Computed values

formula; space group; system; functional; remark; result
potassium dysprosium yttrium telluride K₃Dy₂YTe₆; C2/m, #12; v_Y⁰, Y-rich; r²SCAN+rVV10; -; unrelaxed formation energy 7.72 eV
silver copper oxide AgCuO₂; C2/m, #12; v_O, in equilibrium with the phases into which the crystal would decompose; r²SCAN with HSE06 band edges; -; "formation energy with Fermi level at valence band top (charge 0) 1.40 eV; formation energy with Fermi level at valence band top (charge -1) 2.21 eV"
Be2Sn2As3P; C2; Pm on Sn's site, in the growth that favours it most; r²SCAN with HSE06 band edges; -; "formation energy with Fermi level at valence band top (charge +1) 3.46 eV; formation energy with Fermi level at valence band top (charge 0) 2.94 eV; formation energy with Fermi level at valence band top (charge -1) 2.97 eV"
foordite tin niobate; -; v_Sn; r²SCAN with HSE06 band edges; -; "unpaired electrons (charge 0) 0.00; unpaired electrons (charge -1) 1; unpaired electrons (charge -2) 0.00"
In4Sn3O12; P1; (10-4) surface, ending in 3 O over O, from the bulk band edges; HSE06; -; ionization potential 8.0 eV
wolframite-type ScNbO4; P2/c; N on O's site, site 4g at 0.28 0.39 0.06; HSE06; further charges may be stable; "zero phonon line (electron capture at charge 0) 3.14 eV; relaxation energy (electron capture at charge 0) 1.36 eV; mean phonon energy (electron capture at charge 0) 61 meV; lower bound on the Huang Rhys factor (electron capture at charge 0) 22.1; classical barrier to nonradiative capture (electron capture at charge 0) 0.59 eV; emission peak if radiative (electron capture at charge 0) 1.79 eV"
w-indium nitride; -; O_N, in equilibrium with the phases into which the crystal would decompose; r²SCAN with HSE06 band edges; "further charges may be stable; Its formation energy is below zero at every Fermi level, so either the crystal takes up this defect in bulk, or a competing phase that would limit it isn't listed"; "formation energy with Fermi level at valence band top (charge +1) -1.36 eV; formation energy with Fermi level at valence band top (charge 0) -0.69 eV"
half-Heusler TiPtGe; F-43m; As on Ge's site; r²SCAN with HSE06 band edges; further charges may be stable; "transition level above valence band (+1/0) 1.61 eV; transition level below conduction band (+1/0) 0.02 eV"
ordered Cd₀.₅Zn₀.₅S (100) surface; Pmc2₁, #26; CdS termination above ZnS, from the bulk band edges; HSE06; -; ionization potential 6.4 eV
copper platinum fluoride CuPtF₆; P1̄, #2; -; r2SCAN; -; cohesive energy with spin-orbit coupling 3.46 eV/atom
SiAs (silicon arsenide); C2/m, #12; -; r²SCAN+rVV10; -; "layer thickness between outermost nuclei 4.80 Å; layer spacing in the crystal 7.04 Å; shortest contact between layers 3.70 Å"
monoclinic hafnium oxide; P2₁/c, #14; (F_O + La_Hf) complex; HSE06; "the host may rearrange around F_O–La_Hf(+2); the host may rearrange around La_Hf(+2)"; binding energy (positive if they attract) (Fermi level at the host's own trapped hole's level) 0.10 eV
β-silicon nitride; P6₃/m, #176; (Al_Si + Ge_Si) complex; HSE06; "Al_Si–Ge_Si(-3) has rearranged away from the named sites; some electrons of Al_Si–Ge_Si(-3) may be the host's own"; "metastable transition level above valence band (-2/-3) 4.02 eV; metastable transition level below conduction band (-2/-3) 1.75 eV"
orthorhombic strontium bismuth niobate; -; N_O, site 8b at 0.08 0.48 0.2, in the growth that favours it most; r²SCAN with HSE06 band edges; further charges may be stable; formation energy with Fermi level in mid gap 3.36 eV
Zn2SnO4; P4122; Sn on Zn's site, site 4a at 0 0.22 0; r²SCAN with HSE06 band edges; further charges may be stable; "transition level above valence band (+2/+1) 3.15 eV; transition level below conduction band (+2/+1) 0.11 eV; transition level above valence band (+1/0) 3.23 eV; transition level below conduction band (+1/0) 0.03 eV"
PtP₂O₇ (platinum pyrophosphate); P2₁/c, #14; (111̄)-oriented surface, O termination above O (out of 3 O), O, P, PO₂, O, 2 O (out of 3 O) and O, from the bulk band edges; HSE06; -; electron affinity 7.6 eV